rev-vdW-DF2 gives the reaction AlH(CH3)2I* → AlH(CH3)2* + I* on Al/Cu-terminated θ-CuAl2(101) (remark: the barrier may be far too high, as the path may not begin at the reactant's lowest pose) a Al-I distance in the transition state (breaking bond) of 3.37 Å, a magnitude of the transition state's imaginary frequency (rigid slab) of 66 cm-1, a net Bader charge on the adsorbate in the transition state of -0.66 e and a zero-point correction to the forward barrier of 0.01 eV.